Simulation summary

AlZn$_2$CuTe$_4$ in I$\bar{4}$2m, temperature: 300, mass of: Te, mass: 79.0
functional: Boltzmann equation in r2SCAN, with Te's mass set to 79
share of the lattice thermal conductivity that is tunnelling between modes at 300 K by the Boltzmann equation in r2SCAN, with one element's mass changed: 1.06 %
share of the heat-carrying phonons' scattering that is by four-phonon collisions at 300 K by the Boltzmann equation in r2SCAN, with one element's mass changed: 13.3 %
free path beyond which half of the heat is carried at 300 K by the Boltzmann equation in r2SCAN, with one element's mass changed: 205.4 nm
lattice thermal conductivity along a at 300 K by the Boltzmann equation in r2SCAN, with one element's mass changed: 8.98 W/(m K)
lattice thermal conductivity along b at 300 K by the Boltzmann equation in r2SCAN, with one element's mass changed: 8.98 W/(m K)
lattice thermal conductivity along c at 300 K by the Boltzmann equation in r2SCAN, with one element's mass changed: 9.12 W/(m K)

Hf3Zn3N in Fd-3m
functional: r²SCAN
bulk modulus: 150 GPa

AlCuSeS in I2$_1$2$_1$2$_1$
functional: HSE06
formation energy: -0.89 eV per atom

LiNbO3-type ZnSnO3 in R3c
functional: Boltzmann equation in the hybrid HSE06
share of the lattice thermal conductivity that is tunnelling between modes at 300 K by the Boltzmann equation in HSE06: 5.52 %
ratio of the best direction's lattice thermal conductivity to the worst's at 300 K by the Boltzmann equation in HSE06: 1.13
lattice thermal conductivity in HSE06 at 300 K in the worst direction: 7.37 W/(m K)
mean width of the phonons, as a share of their frequency, at 300 K by the Boltzmann equation in HSE06: 2.43 %
mean lattice thermal conductivity at 300 K by the Boltzmann equation in HSE06: 7.69 W/(m K)

ZnCu$_2$GeTe$_2$S$_2$ in P1
functional: r2SCAN+rVV10
magnetic moment: 0.00 μB per atom

Sn$_2$Tb$_2$O$_7$ in Fd$\bar{3}$m
functional: an optimally tuned hybrid
remark: 4f levels left out
calculated band gap: 5.29 eV

Nb$_2$SrKO$_6$F in Imma
functional: r²SCAN
bulk modulus: 145 GPa

Ni$_2$LaGeSb in P4/nmm
functional: r2SCAN+rVV10
least Grüneisen parameter of a zone-centre line above 50 cm⁻¹: 1.18
highest zone-centre line's Grüneisen parameter: 2.08
highest Raman-active line's slope with pressure: 4.42 cm⁻¹ per GPa
highest zone-centre line's slope with pressure: 4.42 cm⁻¹ per GPa
highest vibration at Γ, without the longitudinal shift: 249 cm⁻¹
bulk modulus under hydrostatic pressure: 117 GPa

MoLaN$_3$ in C2/c
functional: HSE06
calculated least direct gap: 3.22 eV
density: 5.65 g/cm³
energy above competing phases: 15 meV/atom

Hf$_3$C$_2$N in P$\bar{3}$m1
functional: r²SCAN
magnetic moment: 0.00 μB per atom

Ru$_{17}$Mn$_{12}$ in I$\bar{4}$3m
functional: r²SCAN
bulk modulus: 198 GPa

CdCu$_2$Cl$_4$ in I$\bar{4}$2m, temperature: 900, bands: hse06, carriers: electrons, doping: 19
functional: AMSET without the carriers' screening of phonons (r2SCAN's bands fitted to HSE06's, with spin-orbit coupling)
mobility of electrons at 900 K by AMSET: 8 cm²/(V s)
mobility of electrons at 900 K by AMSET along the second-best axis: 7 cm²/(V s)
share of polar phonons in the pure crystal's scattering of electrons at 900 K: 91 %
rate at which polar phonons scatter electrons in the pure crystal at 900 K: 472.6 per ps
mobility with 10¹⁹ electrons per cm³ at 900 K by AMSET: 7 cm²/(V s)
conductivity with 10¹⁹ electrons per cm³ at 900 K by AMSET: 12 S/cm

PdNi$_2$Si$_4$ in R$\bar{3}$m
functional: r²SCAN
shear modulus: 70 GPa
Young's modulus: 186 GPa

Rh$_5$ThAs$_2$ in Immm
functional: r²SCAN
volume: 16.5 Å³ per atom

Al$_4$Mo$_2$Zr in I4/mmm
functional: r²SCAN
bulk modulus: 158 GPa

In$_7$Ba$_2$Li in P$\bar{4}$m2
functional: linear response in r2SCAN
electron-phonon coupling λ: 0.49

Bi3TeS2 in P-3m1
functional: r2SCAN+D4
shear modulus: 17 GPa
Young's modulus: 43 GPa

MgHg2Se3 in Imm2
functional: r2SCAN+rVV10, harmonic
lowest optical phonon at Γ (negative if imaginary) by r2SCAN: 20 cm⁻¹
highest phonon at Γ without the LO shift by r2SCAN: 289 cm⁻¹
lowest phonon among the waves that double the cell (negative if imaginary) by r2SCAN: 16 cm⁻¹
top of the phonon spectrum by r2SCAN: 301 cm⁻¹

chalcopyrite GaLiTe$_2$
functional: r²SCAN
lattice thermal conductivity along a at 300 K by the Boltzmann equation in r2SCAN: 5.75 W/(m K)
lattice thermal conductivity along b at 300 K by the Boltzmann equation in r2SCAN: 5.75 W/(m K)
lattice thermal conductivity along c at 300 K by the Boltzmann equation in r2SCAN: 8.11 W/(m K)
free path beyond which half of the heat is carried at 300 K by the Boltzmann equation in r2SCAN: 130.3 nm
mean lattice thermal conductivity with one isotope of each element at 300 K by the Boltzmann equation in r2SCAN: 6.75 W/(m K)
share of the heat-carrying phonons' scattering that is by four-phonon collisions at 300 K by the Boltzmann equation in r2SCAN: 19.0 %

RhSc$_3$C$_4$ in C2/m
functional: r²SCAN
spin polarisation of the current, negative for the minority spin: 0.00 %
lowest plasma frequency of any direction: 1.41 eV
highest plasma frequency of any direction: 2.56 eV
resistivity times mean free path: 42.4 10⁻¹⁶ Ω m²
resistivity times mean free path, along the best axis: 29.6 10⁻¹⁶ Ω m²
resistivity times mean free path, along the worst axis: 87.7 10⁻¹⁶ Ω m²

Zn$_3$Ta in Pm$\bar{3}$m
functional: r²SCAN
formation energy: -0.11 eV per atom

Al$_4$ThC$_4$ in I4/m, (120) slab
functional: r²SCAN
surface energy: 1.64 J/m²

Mg2MnSnO6 in R3
functional: r²SCAN
volume: 10.4 Å³ per atom

ZnHgTe$_2$ in P$\bar{4}$m2
functional: r2SCAN+rVV10
density: 6.93 g/cm³
energy above competing phases: 11 meV/atom
cohesive energy: 2.19 eV/atom

ScCu$_2$O$_4$ in C2/c
functional: r2SCAN+U with the gap of HSE06, with independent particles
film's extinction coefficient k at 193 nm: 0.64
film's refractive index n at 193 nm: 1.94

Ti2Re in P-3m1
functional: r²SCAN
volume: 15.6 Å³ per atom

CoPSe in Pbca
functional: strained cells' levels (r2SCAN, without spin-orbit coupling)
holes' deformation potential: 1.9 eV

In$_5$Co$_2$Zr$_4$ in P2/m
functional: PBEsol
shear modulus: 59 GPa
Young's modulus: 148 GPa

AlSr$_3$As$_3$ in Cmce
functional: an optimally tuned hybrid with spin-orbit coupling
calculated band gap: 1.83 eV

Au$_5$Ag$_3$ in Cmmm
functional: r²SCAN
bulk modulus: 134 GPa

CuPt-ordered Ga$_2$AsP
functional: r²SCAN
magnetic moment: 0.00 μB per atom

Y$_4$P$_3$Se in I4/mmm
functional: r2SCAN with the coupling to phonons
Sommerfeld coefficient γ in r2SCAN, with any correction for spin-orbit coupling: 4.51 mJ/(mol K²)